* CdMgSeTe (No. 160), under an applied pressure of 3 GPa: r2SCANh calculated band-gap energy 2.1 eV
* HgSnAsSb (I212121): AM05 (remark: doubtful: it includes the strain energy of another functional's geometry) E_form 0.0 eV atom⁻¹
* AgCuSc2 (No. 123): DFT-r2SCAN density 5.891 g/cm³, mean nearest-neighbour distance 2.850 Å, lattice parameter along the a axis 3.293 Å, c-axis lattice parameter 6.791 Å, ⟨d_NN⟩ (Cu site, 8-fold coordination) 2.816 Å
* SnInCu10 (No. 12), (010) plane strained biaxially by -1.6%: DFT-HSE06 electronic DOS in a window of about ±0.4 eV centered on the Fermi energy 0.215 states/eV per atom, E_strained − E_unstrained 2.801 meV atom⁻¹, mean in-plane stress σ_∥ (positive = tensile) -1.986 GPa